Calculations on gaseous BeBr2 (name: beryllium dibromide) with r2SCAN-D4//ωB97X-D3(BJ) (remark: not checked against measurements) yield an IE_v of 10.64 eV, an adiabatic ionization energy (AIE) of 10.68 eV, an adiabatic electron affinity (AEA) of 0.60 eV and an anion vertical detachment energy of 1.62 eV. With RPBE//r2SCAN+rVV10, we obtain for the etch step (*Si)Si(OH)3 + H2O(g) + H2O(g) → *SiH + H2O(g) + Si(OH)4(g) (H2O breaking the last Si-Si back bond, with a second H2O as the proton's relay; once the site has reacted with 2 H2O) on Si(111), with one H on each top Si atom (1.15 nm² cell) (remark: not checked against measurements) a ΔE_ads of the co-adsorbed reactant pair (negative if favorable) of -0.45 eV.